Simulation summary

Formula & Space group & System & Method & Remark & Result \\
\hline
diffusion of the interstitial H along the Σ19 (331)[1-10] symmetric tilt grain boundary in diamond-cubic Si & - & net charge 0 e & DD-PBE0 & not checked against measurements; its electronic state is unsure & E$_m$ along [1$\bar{1}$0] 0.49 eV; migration barrier along the easiest direction, referenced to bulk 0.10 eV; migration barrier in the easiest direction minus the bulk's, plus the segregation energy -0.31 eV \\
bixbyite In$_2$O$_3$ & - & point defect Mg$_{In}$, 0 charge state, spin-1/2, at the In site with 6 O neighbors at an average distance of 2.19 Å, near-C2 symmetry & DFT-HSE06 & a lower, rearranged state exists & total net spin on indium atoms -0.02 electrons; total net spin on magnesium atoms -0.01 electrons; total net spin on oxygen atoms 1.03 electrons \\
4H-SiC & P6$_3$mc, No. 186 & nearest-neighbor Ge$_{Si}$–V$_{Si}$ pair, at the energy minimum of the migration path & DFT-r2SCAN & a rival form or path lies close; the pair may not be bound; the supercell may bias an open shell's anisotropy; not checked against measurements & lowest principal value of the force dipole tensor at defect charge q = 0 (positive when it dilates the crystal) -21.2 eV; P$_2$ (q = 0), elastic dipole tensor eigenvalue with P$_1$ ≤ P$_2$ ≤ P$_3$ (positive for expansion) -9.7 eV; highest principal component of the elastic dipole tensor, P$_{max}$ (charge state 0, positive for expansion of the host) 6.1 eV \\
dipolar dissociation (DD) channel e⁻ + InH$_3$ → H⁻ + [InH$_2$]⁺ + e⁻ (gas phase) & - & - & r²SCAN-D4//ωB97X-D3(BJ) & not checked against measurements & thermochemical threshold at 0 K 9.04 eV \\
the reaction Ru(cymene)* + O* → Ru* + cyclo[C(CH(CH3)2)CHCHC(CH3)(O)CHCH]* on Ru(10-11) & - & cymene: p-cymene & r²SCAN+rVV10//rev-vdW-DF2 & this method puts whole depositions too far uphill & energy of reaction with all species adsorbed separately 0.90 eV \\
gas-phase reaction Ta(OH)2 → Ta(OH) + OH & - & - & ωB97M(2)//PBE0-D3(BJ) & not checked against measurements; a ground state's spin is unsure; spin-orbit coupling is treated only roughly & bond dissociation enthalpy at 298 K 568.4 kJ mol⁻¹ \\
adsorbate-free Rh (111) facet & - & N atom (bonded to 2 C and Hf, and to Rh of the surface; one of 3 alike) of intact adsorbed HfCp(NMe2)3, adsorbed at a surface density of 1.01 × 10¹⁴ per cm² & RPBE ΔSCF on r²SCAN+rVV10 geometries & its lab check passed, but had no case like this & binding energy E$_b$ of the nitrogen 1s level with respect to the Fermi energy after calibration to one experimental line 398.81 eV \\
non-crystalline InGaZnO$_4$ & - & H atom (of a hydroxyl; nearest O at 1.021 and 1.58 Å; its O has Ga at 1.88 Å (which has 4 O), Zn at 2.28 Å (5 O), In at 2.31 Å (3 O)) at interstitial H (charge -1; as a hydroxyl; nearest metals Ga at 2.3 Å, Ga at 2.5 Å, Zn at 2.8 Å, In at 2.9 Å and In at 3.0 Å) & LAK on r²SCAN geometries & such values missed their lab check, which had only other elements; a learned potential made the glass; it may ionize in a larger cell; metals trap two of the electrons, and in HSE06 such forms are almost never as stable as charge +1; includes a lasting rearrangement of the glass & ²H quadrupolar coupling constant (C_Q) 0.145 MHz; asymmetry η$_Q$ of the quadrupole coupling tensor 0.04 \\
AlMe2Cl adsorbed on AlN(0001), with OH on three in four of the top Al atoms and H2O on the rest & - & not dissociated, surface concentration 1.00E14 cm-2 & ωB97M-V//r²SCAN+rVV10 & not checked against measurements; the slab has an unscreened polarization field; counts from the monomer, though the vapour can be largely dimers; the surface is metastable, as it has a lower form & adsorbate binding energy E$_b$ (more negative = stronger binding) -1.66 eV \\
bare W(110) & - & reaction Mo(CO)6 → Mo(CO)5* + CO* at a full inhibitor layer of 1,2,4-triazole (bound by triazole → C2H3N3*; 2.7 per nm²), less one molecule per cell,, 1.48 nm² cell, gas at 10 Pa & transition-state theory on optB88-vdW//r²SCAN+rVV10 & not checked against measurements; an unconfirmed saddle; with estimated vibrations & Arrhenius E$_a$ of the reaction from the adsorbed state at 250 °C 0.73 eV; log10 of the rate constant from the adsorbed state in s⁻¹ at 250 °C 6.1; log10 of the rate constant of the reverse reaction in s⁻¹ at 250 °C 11.8; log10 of the site-normalized forward reaction rate in s⁻¹ at 250 °C, treating the reaction as irreversible 4.1 \\
P42/nmc HfO$_2$ containing 6.25 cation% Gd, 3.12 cation% Ti and compensating vacancies on 1.56% of O sites & - & relaxed lattice parameters and positions (zero stress), one Hf$_{29}$Gd$_2$TiO$_{63}$ SQS, no configurational averaging & HSE06 on r²SCAN+rVV10 geometries & not checked against measurements; 4f levels left out & HOMO offset relative to the polar orthorhombic Pca2_1 phase, with levels aligned at the anions -0.11 eV; conduction-band-minimum shift from the polar Pca21 phase's value, anion-aligned 0.93 eV \\
hydroxylated (0001) surface of α-Al$_2$O$_3$ with a bridging OH density of 15.3 nm⁻² & - & Zn atom (bonded to 2 C, and to O of the surface) of intact adsorbed ZnEt2, adsorbed at a surface density of 0.73 × 10¹⁴ per cm² & r²SCAN ΔSCF on r²SCAN+rVV10 geometries & its lab check passed, but had no case like this; its calibration, in a metal, may not carry over & Zn 2p3/2 core-level binding energy (CLBE, from the surface's pre-adsorption vacuum level, aligned to one measured peak) 1026.01 eV \\
monoclinic ZrO$_2$ & P2$_1$/c, No. 14 & point defect Sn$_{Zr}$, charge-state-specific ground-state geometry & HSEsol & not checked against measurements & relaxation volume in charge state 0 -0.3 Å3; biaxial strain coefficient of the formation energy, (001) plane, tensile strain positive, charge state q = 0 38 meV/%; strain derivative of the defect formation energy under uniaxial tension along [100], charge state 0 4 meV/% \\
dipolar dissociation (DD) channel e⁻ + TiOBr$_2$ → O⁻ + [TiBr$_2$]⁺ + e⁻ (gas phase) & - & - & CCSD(T)//ωB97X-D3(BJ) & not checked against measurements; some of this molecule's thresholds have a large triples correction & thermochemical threshold at 0 K 13.43 eV \\
pair of neutral K and Cr atoms in vacuum & - & screened-to-unscreened ratio of the internuclear potential, for the lowest state found & scalar-relativistic r²SCAN & not checked against measurements & screening function at r = 1.8 Å 0.00101; screening function at r = 2 Å 0.000564; screening function at r = 2.2 Å 0.000288; screening function at r = 2.4 Å 9.56e-05; screening function at r = 2.6 Å -4.41e-05; screening function at r = 2.8 Å -0.000144 \\
dissociation of CF$_3$Cl into CF$_2$Cl and F in the gas phase & - & - & r²SCAN-D4//ωB97X-D3(BJ) & not checked against measurements & bond dissociation energy at 0 K 5.09 eV \\